Calculations on Sr on the Sc site in Sr₂Sc₂(B₂O₅)(BO₃)₂ [P1̄] with r²SCAN with HSE06 band edges (remark: further charges may be stable) yield a (0/1-) thermodynamic transition level above the valence band edge of 1.56 eV and a (0/1-) thermodynamic transition level below the conduction band edge of 4.90 eV.